DFT results

According to r²SCAN+rVV10, alpha-PbO has a phonon cutoff frequency of 496 1/cm, a highest zone-center longitudinal optical phonon frequency of 491 1/cm, an average phonon frequency ⟨ω⟩ of 222 1/cm, a θD (from mean phonon frequency) of 426 K, a widest phononic band gap of 38 1/cm and a zero-point vibrational energy of 41.3 meV/atom. At the DFT (r2SCAN) level, monoclinic Mg₃SeS₂ (Cc, monoclinic) (remark: signs depend on the cell's orientation) shows a Pockels tensor component r33 (electronic part) of 0.60 pm/V, a Pockels tensor component r21 (electronic part) of 0.41 pm/V, a Pockels tensor component r62 (electronic part) of 0.41 pm/V, a Pockels tensor component r11 (electronic part) of -0.41 pm/V, a Pockels tensor component r13 (electronic part) of -0.29 pm/V and a Pockels tensor component r23 (electronic part) of -0.29 pm/V.